Simulation summary

Hf5MnAs4 [#12] / GGA-PBEsol / electronic DOS in a window of about ±0.4 eV centered on the Fermi energy: 0.532 states/eV per atom / electron spin polarization in an energy window around EF: 10.33 % / maximum spin magnetic moment on a single atom: 1.784 μB
Ge5C [#189] / rev-vdW-DF2 / electronic DOS in a window of about ±0.4 eV centered on the Fermi energy: 0.083 states/eV per atom
C15 ScAl2 [#227], point defect Hf_Sc, with 6.25% hafnium / r²SCAN (remark: doubtful) / electronic DOS in a window of about ±0.4 eV centered on the Fermi energy: 0.484 states/eV per atom
A15 Mo3Al [#223], point defect Al_Mo^{0}, 32-atom simulation cell / GGA-PBEsol / electronic DOS in a window of about ±0.4 eV centered on the Fermi energy: 0.492 states/eV per atom